formula, system, theory, remark, C_Q (e²qQ/h) of ¹⁷O [MHz], EFG tensor asymmetry
low-density amorphous InGaZnO4 (5.53 g/cm³), "O atom (bonded to 1 Ga and 2 Zn at 1.91 to 1.97 Å), quenched structure 2, no defects", r²SCAN, such values missed their lab check; a learned potential made the glass, -3.36, 0.79